Simulation summary

r2SCAN predicts that CaRu2O6 (P-31m, no. 162) has a particle elongation (Gibbs–Wulff construction) of 1, a Wulff shape flatness of 1.36, a mean surface energy of the equilibrium morphology of 0.942 J m-2, a formation energy of a 5 nm nanoparticle of -1.558 eV atom⁻¹ and a Wulff crystal sphericity of 0.91.
r2SCAN predicts that Ti4TaC4 (I4/m) has a calculated density of 6.78 g/cm³, an E_compound − E_competing phases of 55 meV per atom, an E_coh per atom of 7.25 eV atom⁻¹ and a density of states at the Fermi level of 0.43 per eV per atom.
G0W0 from r2SCAN (with r2SCAN's spin-orbit coupling added) gives zincblende magnesium telluride a calculated smallest direct gap from G0W0 with spin-orbit coupling of 4.10 eV and a calculated G0W0+SOC direct–fundamental gap difference of 0.04 eV.
r2SCAN gives the (0001) face of delafossite copper aluminum oxide (R-3m, no. 166) a r2SCAN E_ads(H2, molecular) of -0.94 eV.
r2SCAN gives B2 CoBe a calculated density of 6.62 g/cm³, an E_compound − E_competing phases of 4 meV per atom, an E_coh per atom of 4.44 eV atom⁻¹ and a density of states at the Fermi level of 0.85 per eV per atom. Experiment gives it a density of 6.307 g/cm³ (X-ray density).
r2SCAN+D4 gives Zn2Si2As3P (C2, no. 5) a net magnetization of 0.00 μB per atom.
r2SCAN predicts that Sr4BiO6 (R-3c, no. 167) has a V/N of 16.5 Å³ per atom.
r2SCAN+rVV10 predicts that LiHf4Se8 (R-3m) has a V/N of 23.9 Å³ per atom.
BEEF-vdW, on RPBE's structures predicts that the (210) face of HfZrSb (Pnma, no. 62) has a BEEF-vdW adsorption energy of CO of -2.41 eV.
r2SCAN predicts that SrIr4Ga2Ge4 (I-42m) has an incompressibility of 152 GPa.
r2SCAN+rVV10 gives Nd3SbTe2 (Immm, no. 71) a calculated density of 7.02 g/cm³, an E_compound − E_competing phases of -3 meV per atom and a density of states at the Fermi level of 0.47 per eV per atom.
r2SCAN gives the (301) surface of KMoN2 (I-42d) a work function φ of 2.37 eV.
r2SCAN+U gives LaMn3Fe4O12 (Im-3, no. 204) a heat of formation of -2.11 eV atom⁻¹.
r2SCAN+rVV10 gives BaAl2Te2Se2 (Cccm, no. 66) a V/N of 32.2 Å³ per atom.
the study of a defect (r2SCAN, against HSE06's band edges, with one trapped carrier's self-interaction removed) gives a missing magnesium atom (VMg) in magnesium orthogermanate (Mg2GeO4) (Fd-3m, no. 227) a mid-gap defect formation energy in the most favourable chemical-potential limit of 2.86 eV.
r2SCAN gives Ti5V (Amm2, no. 38) (spin polarization neglected) a V/N of 16.6 Å³ per atom.